r²SCAN+rVV10 predicts that a surface O atom (bonded to 3 Hf; 3.9 Å below the adsorbate-free surface's top heavy atom) beside intact adsorbed AlMe3 on amorphous HfO₂ surface with OH at an areal density of 6.7 nm⁻² (adsorbed at a surface density of 0.84 × 10¹⁴ per cm²) (remark: one small patch, and a learned potential made the glass; a bond of the surface opens) has a minimum O–Hf bond length of 1.99 Å and a longest O–Hf bond length of 2.19 Å.